Relaxed structures from a DFT study of interstitial H at the perfect basal screw dislocation in GaN (P63mc)

They can include metastable forms and reference structures, such as a clean host or a free molecule. Learned potentials proposed many of the starting structures, and made any amorphous part.

The defect in the perfect supercell (Ga288HN288, charge +1), relaxed in r2SCAN:
577
Lattice="16.5425 -15.5511 0 16.5425 15.5511 0 0 0 12.7345" pbc="T T T"
N 20.221 -10.995 0
Ga 12.865 -10.363 -0.001
N 12.867 -8.413 0
N 18.38 -8.409 0
N 23.892 -8.417 0
Ga 9.196 -7.781 -0.001
Ga 14.704 -7.772 0
Ga 20.218 -7.772 -0.001
N 9.193 -5.828 0
N 14.705 -5.82 0
N 20.219 -5.821 0
N 25.731 -5.828 0
Ga 7.359 -5.191 -0.001
Ga 12.867 -5.184 0
Ga 18.381 -5.182 0
Ga 23.892 -5.186 0
N 7.35 -3.237 0
N 12.865 -3.232 0
N 18.381 -3.229 0
N 23.896 -3.234 0
N 29.412 -3.238 0
Ga 3.688 -2.597 0.002
Ga 9.191 -2.597 0
Ga 14.704 -2.593 0
Ga 20.219 -2.593 0
Ga 25.732 -2.597 0
N 3.67 -0.645 0
N 9.186 -0.644 0
N 14.703 -0.639 0
N 20.22 -0.64 0
N 25.736 -0.644 0
N 31.251 -0.645 0.004
Ga 7.351 -0.004 0
Ga 12.865 -0.005 0
Ga 18.381 -0.003 0
Ga 23.897 -0.006 0
N 7.348 1.948 0
N 12.864 1.949 0
N 23.899 1.947 0
N 29.412 1.949 -0.001
N 18.381 1.952 0.001
Ga 9.188 2.586 0
Ga 14.702 2.585 0.001
Ga 20.22 2.585 -0.001
Ga 25.736 2.586 0
N 9.186 4.539 0
N 14.702 4.543 0.002
N 20.219 4.543 -0.001
N 25.738 4.539 0
Ga 7.35 5.181 -0.001
Ga 12.858 5.169 0
Ga 18.382 5.176 0.001
Ga 23.9 5.175 -0.001
N 12.856 7.123 -0.001
N 18.381 7.146 0.002
N 23.899 7.129 -0.001
Ga 9.186 7.77 0
N 15.612 -13.561 1.592
Ga 17.462 -12.938 1.592
N 11.951 -11.009 1.592
N 17.462 -10.994 1.592
Ga 15.622 -10.358 1.592
Ga 21.14 -10.357 1.592
N 10.112 -8.419 1.592
N 15.623 -8.409 1.592
N 21.137 -8.409 1.592
Ga 11.949 -7.775 1.592
Ga 17.462 -7.77 1.592
Ga 22.975 -7.775 1.592
N 6.439 -5.831 1.592
N 11.949 -5.823 1.592
N 17.462 -5.819 1.592
N 22.976 -5.823 1.592
Ga 10.112 -5.188 1.592
Ga 15.624 -5.182 1.592
Ga 21.137 -5.184 1.592
Ga 26.646 -5.19 1.592
N 4.59 -3.243 1.592
N 10.108 -3.234 1.592
N 15.623 -3.229 1.592
N 21.139 -3.231 1.592
N 26.654 -3.237 1.592
Ga 6.437 -2.598 1.592
Ga 11.947 -2.595 1.592
Ga 17.462 -2.592 1.592
Ga 22.976 -2.595 1.592
Ga 28.488 -2.597 1.592
N 6.426 -0.645 1.592
N 11.945 -0.642 1.592
N 17.461 -0.639 1.592
N 22.978 -0.642 1.592
N 28.494 -0.645 1.592
N 0.919 -0.387 1.592
Ga 4.595 0.004 1.592
Ga 10.107 -0.006 1.592
Ga 15.623 -0.003 1.592
Ga 21.139 -0.004 1.592
Ga 26.651 -0.004 1.592
Ga 32.101 0.062 1.592
N 10.105 1.947 1.592
N 26.656 1.948 1.592
N 4.59 1.954 1.592
N 15.624 1.952 1.592
N 21.14 1.951 1.592
Ga 6.433 2.591 1.592
Ga 11.943 2.583 1.592
Ga 17.462 2.587 1.592
Ga 22.98 2.583 1.592
Ga 28.491 2.591 1.592
N 6.431 4.542 1.592
N 11.941 4.536 1.592
N 17.461 4.547 1.592
N 22.982 4.536 1.592
Ga 10.104 5.177 1.592
Ga 15.622 5.177 1.592
Ga 21.145 5.165 1.592
Ga 26.655 5.179 1.592
N 10.104 7.131 1.592
N 15.624 7.146 1.592
N 21.148 7.12 1.592
Ga 11.94 7.764 1.592
Ga 17.462 7.769 1.592
Ga 22.987 7.764 1.592
N 11.946 9.721 1.592
N 17.462 9.798 1.592
Ga 15.53 10.269 1.592
Ga 21.151 10.353 1.592
Ga 17.461 12.242 1.591
N 15.582 12.257 1.592
H 17.464 14.155 1.594
N 18.386 -13.56 3.194
Ga 14.698 -12.939 3.192
N 14.705 -10.995 3.187
N 20.221 -10.995 3.184
Ga 12.865 -10.363 3.185
Ga 18.381 -10.358 3.186
N 12.867 -8.413 3.184
N 18.38 -8.409 3.184
N 23.892 -8.417 3.184
Ga 9.196 -7.781 3.184
Ga 14.704 -7.772 3.184
Ga 20.218 -7.772 3.185
N 9.193 -5.828 3.184
N 14.705 -5.82 3.184
N 20.219 -5.821 3.184
N 25.731 -5.828 3.184
Ga 7.359 -5.191 3.185
Ga 12.867 -5.184 3.184
Ga 18.381 -5.182 3.184
Ga 23.892 -5.186 3.184
N 7.35 -3.238 3.183
N 12.865 -3.232 3.184
N 18.381 -3.229 3.184
N 23.896 -3.234 3.184
N 29.412 -3.238 3.184
Ga 3.687 -2.597 3.182
Ga 9.191 -2.597 3.184
Ga 14.704 -2.593 3.184
Ga 20.219 -2.593 3.184
Ga 25.732 -2.597 3.184
N 3.67 -0.645 3.184
N 9.186 -0.644 3.183
N 14.703 -0.639 3.183
N 20.22 -0.64 3.183
N 25.736 -0.644 3.184
N 31.251 -0.645 3.179
Ga 7.351 -0.004 3.183
Ga 12.865 -0.005 3.184
Ga 18.381 -0.003 3.183
Ga 23.897 -0.006 3.184
Ga 29.401 -0.002 3.187
Ga 1.871 0.063 3.24
N 7.348 1.948 3.183
N 12.864 1.949 3.184
N 23.899 1.947 3.184
N 29.412 1.949 3.185
N 18.381 1.952 3.183
Ga 3.686 2.612 3.186
Ga 9.188 2.586 3.184
Ga 14.702 2.585 3.183
Ga 20.22 2.585 3.184
Ga 25.736 2.586 3.184
N 9.186 4.539 3.184
N 14.702 4.543 3.182
N 20.219 4.543 3.185
N 25.738 4.539 3.184
Ga 7.35 5.181 3.184
Ga 12.858 5.169 3.184
Ga 18.382 5.176 3.183
Ga 23.9 5.175 3.184
N 12.856 7.123 3.184
N 18.381 7.146 3.182
N 23.899 7.129 3.185
Ga 14.691 7.742 3.197
Ga 20.239 7.742 3.186
Ga 9.186 7.77 3.184
N 14.683 9.697 3.206
N 20.249 9.697 3.189
Ga 12.846 10.358 3.191
N 18.401 12.257 3.219
Ga 14.7 12.955 3.194
Ga 18.428 10.268 3.262
N 15.626 -13.597 4.774
Ga 17.458 -12.938 4.786
N 11.95 -11.01 4.776
N 17.46 -10.994 4.779
Ga 15.622 -10.357 4.779
Ga 21.139 -10.362 4.778
N 10.112 -8.419 4.776
N 15.623 -8.408 4.776
N 21.136 -8.412 4.777
Ga 11.95 -7.776 4.776
Ga 17.462 -7.771 4.776
Ga 22.974 -7.776 4.776
N 6.442 -5.831 4.778
N 11.949 -5.824 4.776
N 17.462 -5.82 4.776
N 22.975 -5.824 4.776
Ga 10.112 -5.188 4.776
Ga 15.624 -5.183 4.776
Ga 21.137 -5.184 4.776
Ga 26.644 -5.19 4.778
N 4.593 -3.239 4.774
N 10.108 -3.235 4.775
N 15.623 -3.23 4.775
N 21.139 -3.231 4.775
N 26.653 -3.237 4.775
Ga 6.437 -2.598 4.777
Ga 11.947 -2.595 4.775
Ga 17.461 -2.593 4.775
Ga 22.976 -2.595 4.776
Ga 28.487 -2.598 4.778
N 0.921 -0.645 4.771
N 6.432 -0.646 4.775
N 11.944 -0.642 4.775
N 17.461 -0.639 4.775
N 22.978 -0.642 4.776
N 28.493 -0.646 4.777
Ga 4.602 -0.002 4.781
Ga 10.107 -0.005 4.775
Ga 15.623 -0.004 4.775
Ga 21.139 -0.005 4.775
Ga 26.651 -0.005 4.776
Ga 32.166 0.004 4.776
N 4.593 1.949 4.775
N 10.105 1.947 4.775
N 21.141 1.949 4.775
N 26.655 1.947 4.776
N 15.623 1.952 4.775
Ga 6.434 2.59 4.776
Ga 11.944 2.583 4.776
Ga 17.462 2.585 4.775
Ga 22.98 2.583 4.776
Ga 28.49 2.59 4.777
N 6.431 4.541 4.776
N 11.943 4.537 4.777
N 17.463 4.542 4.774
N 22.981 4.537 4.776
Ga 10.104 5.176 4.776
Ga 15.62 5.165 4.779
Ga 21.144 5.168 4.779
Ga 26.655 5.179 4.776
N 10.104 7.13 4.776
N 15.619 7.119 4.782
N 21.145 7.123 4.781
Ga 17.455 7.741 4.791
Ga 11.939 7.765 4.778
Ga 22.984 7.765 4.778
N 11.94 9.72 4.78
N 17.451 9.697 4.801
Ga 15.617 10.352 4.784
Ga 21.156 10.357 4.786
N 15.626 12.308 4.772
Ga 17.455 12.955 4.783
N 18.379 -13.601 6.367
Ga 14.704 -12.958 6.369
N 14.706 -11.008 6.368
N 20.217 -11.008 6.367
Ga 12.868 -10.368 6.368
Ga 18.381 -10.36 6.37
N 12.868 -8.416 6.367
N 18.381 -8.411 6.368
N 23.891 -8.418 6.367
Ga 9.195 -7.782 6.368
Ga 14.705 -7.773 6.368
Ga 20.218 -7.773 6.368
N 9.194 -5.828 6.368
N 14.705 -5.821 6.368
N 20.218 -5.821 6.367
N 25.729 -5.828 6.369
Ga 7.36 -5.191 6.37
Ga 12.868 -5.185 6.367
Ga 18.38 -5.182 6.367
Ga 23.892 -5.187 6.368
N 7.351 -3.237 6.368
N 12.865 -3.232 6.367
N 18.381 -3.23 6.367
N 23.896 -3.234 6.367
N 29.411 -3.238 6.367
Ga 3.678 -2.598 6.368
Ga 9.191 -2.597 6.367
Ga 14.704 -2.594 6.367
Ga 20.219 -2.594 6.367
Ga 25.732 -2.597 6.368
N 3.674 -0.645 6.367
N 9.188 -0.644 6.367
N 14.703 -0.641 6.367
N 20.22 -0.641 6.367
N 25.736 -0.644 6.368
N 31.251 -0.646 6.364
Ga 1.839 -0.001 6.374
Ga 7.353 -0.005 6.368
Ga 12.864 -0.006 6.367
Ga 18.381 -0.005 6.367
Ga 23.897 -0.006 6.368
Ga 29.409 -0.003 6.368
N 7.349 1.947 6.367
N 12.863 1.947 6.367
N 18.381 1.949 6.367
N 23.899 1.947 6.368
N 29.412 1.948 6.367
Ga 3.676 2.592 6.368
Ga 9.188 2.586 6.367
Ga 14.701 2.582 6.368
Ga 20.221 2.582 6.368
Ga 25.735 2.586 6.368
N 9.186 4.539 6.368
N 14.7 4.536 6.369
N 20.222 4.535 6.369
N 25.737 4.539 6.368
Ga 7.35 5.18 6.368
Ga 12.862 5.173 6.368
Ga 18.384 5.167 6.371
Ga 23.9 5.175 6.368
N 12.863 7.129 6.368
N 18.386 7.122 6.372
N 23.9 7.129 6.369
Ga 9.185 7.77 6.368
Ga 14.698 7.762 6.372
Ga 20.223 7.762 6.369
N 14.7 9.719 6.37
N 20.22 9.72 6.367
Ga 12.86 10.359 6.37
Ga 18.384 10.357 6.381
N 18.379 12.312 6.365
Ga 14.701 12.953 6.37
N 15.624 -13.602 7.959
Ga 17.461 -12.957 7.959
N 11.951 -11.011 7.959
N 17.462 -11.007 7.959
Ga 15.624 -10.365 7.959
Ga 21.137 -10.368 7.959
N 10.113 -8.42 7.959
N 15.624 -8.414 7.959
N 21.136 -8.416 7.959
Ga 11.95 -7.778 7.959
Ga 17.461 -7.771 7.959
Ga 22.973 -7.778 7.959
N 6.436 -5.83 7.959
N 11.95 -5.825 7.959
N 17.461 -5.82 7.959
N 22.974 -5.825 7.959
Ga 10.114 -5.188 7.959
Ga 15.624 -5.182 7.959
Ga 21.136 -5.184 7.959
Ga 26.647 -5.19 7.959
N 4.593 -3.239 7.959
N 10.108 -3.235 7.959
N 15.623 -3.23 7.959
N 21.138 -3.231 7.959
N 26.654 -3.237 7.959
Ga 6.435 -2.598 7.959
Ga 11.947 -2.596 7.959
Ga 17.462 -2.593 7.959
Ga 22.976 -2.596 7.959
Ga 28.489 -2.598 7.959
N 0.917 -0.647 7.959
N 6.43 -0.645 7.959
N 11.945 -0.643 7.959
N 17.462 -0.64 7.959
N 22.978 -0.643 7.959
N 28.494 -0.645 7.959
Ga 4.596 -0.003 7.959
Ga 10.108 -0.005 7.959
Ga 15.623 -0.006 7.959
Ga 21.14 -0.006 7.959
Ga 26.654 -0.005 7.959
Ga 32.165 -0.002 7.959
N 4.592 1.948 7.959
N 10.106 1.947 7.959
N 15.622 1.947 7.959
N 21.141 1.947 7.959
N 26.656 1.947 7.959
Ga 6.432 2.589 7.959
Ga 11.944 2.584 7.959
Ga 17.461 2.581 7.959
Ga 22.979 2.584 7.959
Ga 28.491 2.589 7.959
N 6.43 4.54 7.959
N 11.943 4.538 7.959
N 17.46 4.535 7.959
N 22.98 4.538 7.959
Ga 10.105 5.177 7.959
Ga 15.622 5.171 7.959
Ga 21.143 5.173 7.959
Ga 26.655 5.179 7.959
N 10.105 7.13 7.959
N 15.623 7.127 7.959
N 21.142 7.129 7.959
Ga 11.941 7.766 7.959
Ga 17.461 7.76 7.959
Ga 22.981 7.766 7.959
N 11.944 9.721 7.959
N 17.458 9.717 7.959
Ga 15.62 10.357 7.959
Ga 21.144 10.358 7.959
N 15.624 12.312 7.959
Ga 17.46 12.953 7.959
Ga 14.704 -12.958 9.549
Ga 18.381 -10.36 9.548
N 18.381 -8.411 9.55
Ga 14.705 -7.773 9.55
Ga 20.218 -7.773 9.55
N 25.729 -5.828 9.55
Ga 7.36 -5.191 9.548
Ga 3.678 -2.598 9.55
Ga 1.839 -0.001 9.544
Ga 7.353 -0.005 9.55
Ga 14.701 2.582 9.55
N 14.7 4.536 9.549
N 20.222 4.536 9.549
Ga 18.384 5.167 9.548
N 18.386 7.122 9.546
N 23.9 7.129 9.55
Ga 14.698 7.762 9.546
Ga 20.223 7.762 9.549
N 14.7 9.719 9.549
Ga 12.86 10.359 9.549
Ga 18.384 10.357 9.537
Ga 14.701 12.953 9.548
N 18.379 -13.602 9.551
N 14.706 -11.008 9.55
N 20.217 -11.008 9.551
Ga 12.868 -10.368 9.55
N 12.868 -8.416 9.551
N 23.891 -8.418 9.551
Ga 9.195 -7.782 9.55
N 9.194 -5.828 9.55
N 14.705 -5.821 9.55
N 20.218 -5.821 9.551
Ga 12.868 -5.185 9.551
Ga 18.38 -5.182 9.551
Ga 23.892 -5.187 9.55
N 7.351 -3.237 9.55
N 12.865 -3.232 9.551
N 18.381 -3.23 9.551
N 23.896 -3.234 9.551
N 29.411 -3.238 9.552
Ga 9.191 -2.597 9.55
Ga 14.704 -2.594 9.551
Ga 20.219 -2.594 9.551
Ga 25.732 -2.597 9.55
N 3.674 -0.645 9.551
N 9.188 -0.644 9.551
N 14.703 -0.641 9.552
N 20.22 -0.641 9.551
N 25.736 -0.644 9.55
N 31.251 -0.646 9.554
Ga 12.864 -0.006 9.551
Ga 18.381 -0.005 9.551
Ga 23.897 -0.006 9.55
Ga 29.409 -0.003 9.55
N 7.349 1.947 9.55
N 12.863 1.947 9.55
N 18.381 1.949 9.551
N 23.899 1.947 9.551
N 29.412 1.948 9.551
Ga 3.676 2.592 9.55
Ga 9.188 2.586 9.55
Ga 20.221 2.582 9.55
Ga 25.735 2.586 9.55
N 9.186 4.539 9.55
N 25.737 4.539 9.551
Ga 7.35 5.18 9.55
Ga 12.862 5.173 9.55
Ga 23.9 5.175 9.55
N 12.863 7.129 9.55
Ga 9.185 7.77 9.55
N 20.22 9.719 9.551
N 18.379 12.312 9.553
N 15.626 -13.597 11.145
Ga 17.458 -12.938 11.133
N 11.95 -11.01 11.143
N 17.46 -10.994 11.14
Ga 15.622 -10.357 11.139
Ga 21.139 -10.362 11.14
N 10.112 -8.419 11.142
N 15.623 -8.408 11.142
N 21.136 -8.412 11.142
Ga 11.95 -7.776 11.142
Ga 17.462 -7.771 11.142
Ga 22.974 -7.776 11.142
N 6.442 -5.831 11.14
N 11.949 -5.824 11.142
N 17.462 -5.82 11.143
N 22.975 -5.824 11.143
Ga 10.112 -5.188 11.142
Ga 15.624 -5.183 11.143
Ga 21.137 -5.184 11.143
Ga 26.644 -5.19 11.14
N 4.593 -3.239 11.144
N 10.108 -3.235 11.143
N 15.623 -3.23 11.143
N 21.139 -3.231 11.143
N 26.653 -3.237 11.143
Ga 6.437 -2.598 11.142
Ga 11.947 -2.595 11.143
Ga 17.461 -2.593 11.143
Ga 22.976 -2.595 11.143
Ga 28.487 -2.598 11.141
N 0.921 -0.645 11.147
N 6.432 -0.646 11.143
N 11.944 -0.642 11.143
N 17.461 -0.639 11.143
N 22.978 -0.642 11.143
N 28.493 -0.646 11.142
Ga 4.601 -0.002 11.138
Ga 10.107 -0.005 11.143
Ga 15.623 -0.004 11.143
Ga 21.139 -0.005 11.143
Ga 26.651 -0.005 11.142
Ga 32.165 0.004 11.142
N 4.593 1.949 11.143
N 10.105 1.947 11.143
N 21.141 1.949 11.143
N 26.655 1.947 11.143
N 15.623 1.952 11.143
Ga 6.434 2.59 11.142
Ga 11.944 2.583 11.142
Ga 17.462 2.585 11.143
Ga 22.98 2.583 11.143
Ga 28.49 2.59 11.141
N 6.431 4.541 11.142
N 11.943 4.537 11.141
N 17.463 4.542 11.144
N 22.981 4.537 11.143
Ga 10.104 5.176 11.142
Ga 15.62 5.165 11.139
Ga 21.144 5.168 11.139
Ga 26.655 5.179 11.142
N 10.104 7.13 11.142
N 15.619 7.119 11.136
N 21.145 7.123 11.137
Ga 17.455 7.741 11.127
Ga 11.939 7.765 11.14
Ga 22.984 7.764 11.14
N 11.94 9.72 11.138
N 17.451 9.697 11.117
Ga 15.617 10.352 11.134
Ga 21.156 10.357 11.132
N 15.626 12.308 11.146
Ga 17.454 12.955 11.135
N 18.386 -13.561 12.724
Ga 14.698 -12.939 12.726
N 14.705 -10.995 12.732
Ga 18.381 -10.358 12.733
Ga 29.401 -0.002 12.731
Ga 1.87 0.062 12.678
Ga 3.686 2.612 12.732
Ga 14.691 7.742 12.72
Ga 20.239 7.742 12.732
N 14.684 9.697 12.712
N 20.249 9.697 12.729
Ga 18.428 10.268 12.657
Ga 12.846 10.358 12.727
N 18.401 12.257 12.699
Ga 14.7 12.955 12.725
